Computed values

At the AM05 level, rhombohedral Fe3SnGe (No. 166) (parallel spins) shows a calculated energy gap of 0.0 eV.
According to HSE, tetragonal LaAgW2O8 (No. 82) (ε = +1.5% along [110], all other strain components zero) has a calculated energy gap of 4.8 eV.
At the PET-OMAD-S+D3(BJ) (machine-learned potential) level, trigonal AlGeS3 (No. 162) shows a C44 of 2.92 GPa and a Hill-averaged Poisson ratio of 0.295.
At the DFT-LDA level, cubic Hf4Se (No. 221) shows a DOS within ~0.2 eV of EF of 0.758 states/eV per atom.
According to PBEsol+DMFT, monoclinic Ta2CrFeRu2 (No. 12) (+1.5% uniaxial strain parallel to [100]) has a largest lasting magnetic moment of any d shell in the paramagnetic regime of 0.961 μ_B, an instantaneous d-shell moment (maximum over sites) of 2.069 μ_B and an effective mass enhancement of 1.548.
At the HSE level, monoclinic BaSrTl4S4 (No. 10) shows a calculated minimum direct band gap of 2.093 eV and a hole effective mass (harmonic mean over directions) of 0.348 mₑ.
According to vdW-DF-cx, MnCo2Tl3 (P4/mmm) has a net magnetic moment μ of 0.8 μB per atom.
According to GGA-PBEsol, tetragonal Hf2RhAu3 (No. 99) (remark: doubtful: two programs disagree under PBEsol) has a n at 193 nm of 1.375.
According to PBEsol+SOC, tetragonal UBiTe (No. 129) (ε_biax = +3% in the (001) plane) has a DOS within ~0.2 eV of EF of 1.866 states/eV per atom, a largest on-site spin moment of 2.105 μ_B and a maximum absolute local orbital moment of 3.408 μ_B.
At the MACE-MPA-0+D3(BJ) (machine-learned potential) level, monoclinic AlBr2I (No. 12) shows a polycrystalline shear modulus in the Voigt-Reuss-Hill approximation of 12.22 GPa, a modulus of elasticity (Hill average) of 30.22 GPa and a Hill-averaged Poisson ratio of 0.236.
According to MACE-MPA-0 (machine-learned potential), rhombohedral TaWMoN3 (No. 146) has a K0 of 428 GPa.
At the HSE level, NbAu2Co (P4/mmm) (remark: doubtful: the cell isn't fully relaxed) shows an average volume per atom of 17 Å^3/atom.